We ran r2SCAN on the 119Sn nuclear gamma resonance (NGR) spectrum of PdAgSn in #129 and found that its isomer shift against CaSnO3 or SnO2 (Sn) is 2.05 mm/s, its quadrupole splitting (Sn) is 0.63 mm/s, its field gradient Vzz (Sn) is -7.60 ×10²¹ V/m² and its field gradient's asymmetry (Sn) is 0.00.

When TaTe2Cl2 in #12 is calculated with HSE06, the calculated band gap is 0.56 eV.

When C10H14N4O2 in Cc is calculated with r2SCAN+rVV10, the electron density of states mass is 4.1 m_e, the effective density of conduction states at 300 K is 2.1e+20 per cm³, the distance to the next conduction band is 0.11 eV, the hole mass is 7.9 m_e, the hole density of states mass is 7.2 m_e and the effective density of valence states at 300 K is 4.9e+20 per cm³.

We ran r2SCAN on La3IrAg in #2 and found that its resistivity times mean free path along worst axis is 28.5 ×10⁻¹⁶ Ω m².

When MgNiRuGa in Pmmm is calculated with r2SCAN, the reflectance (450 nm) is 53 %, the reflectance (550 nm) is 55 %, the reflectance (633 nm) is 55 % and the reflectance (650 nm) is 56 %.

When Am2O(PO4)2 in #64 is calculated with r2SCAN, the electrons per atom (filled shells, O 2p) is 4.8 and the band centre from the valence band top (filled shells, O 2p) is -3.03 eV.

We ran r2SCAN on Sc3Cu2Ga in #164 and found that its bulk modulus is 93 GPa.

When SrGeF6 in #166 is calculated with r2SCAN, the energy above hull is 0.0 meV/atom, the cohesive energy is 4.70 eV/atom and the density is 4.59 g/cm³.